Crystal	Space group	Case	Functional	Result
Sr2PdAg	P4/mmm	-	DFT (PBEsol)	heat of formation -0.37 eV per atom
BaVNiP2	I-4m2	+0.8% biaxial strain in the (110) plane	hybrid DFT (HSE06)	theoretical band gap 0.00 eV